Computed values

Compound  System  Theory  Remark  Segregation energy at the most stable site, relative to a substitutional site in bulk NiSi (negative = favorable segregation) [eV]
P substituting for Si at the (101) twin boundary in MnP-type NiSi  one solute atom per 1.01 nm²  RPBE  not checked against measurements  -0.19